Compound & Symmetry & Case & Theory & Remark & Result \\
\hline
titanium nitride Ti$_{2}$N & No. 136 & W in solid solution, rich limits from the elemental reference phases or the onset of spontaneous vacancy formation, neglecting secondary compound phases & RPBE on r²SCAN geometries & the same calculation in r2SCAN missed its lab check & equilibrium activation energy of diffusion by Ti vacancies, from its most stable site (Ti-rich) 6.64 eV; equilibrium activation energy of diffusion by Ti vacancies, from its most stable site (N-rich) 4.86 eV \\
gaseous Ti(O)H2⁺ & - & doublet, rearranged, cation of: dihydridooxotitanium & ωB97X-D3(BJ) & - & zero-point energy 0.483 eV \\
individual copper atom adsorbed on the (110) surface of tantalum under an equibiaxial compressive strain of 3% & - & - & PBEsol & the same calculation in r2SCAN+rVV10 missed its lab check on metal adatoms & adsorption energy from the free atom (negative if bound) -4.019 eV \\
a-InGaZnO (In:Ga:Zn = 10:1:1) & - & H atom (neighbours In at 1.75 Å (which has 4 O); nearest O at 2.49 and 2.77 Å) at an O vacancy holding one H (charge -1; as H on metal; the missing O was bonded to 3 In; nearest metals Ga at 1.6 Å, In at 2.1 Å, In at 2.1 Å, In at 2.2 Å and In at 3.9 Å) & r2SCAN & such values missed their lab check, which had only other elements; a learned potential made the glass; it may ionize in a larger cell; metals trap two of the electrons, and in HSE06 such forms are almost never as stable as charge +1 & quadrupole coupling C_Q of ²H 0.056 MHz; field-gradient asymmetry η 0.07 \\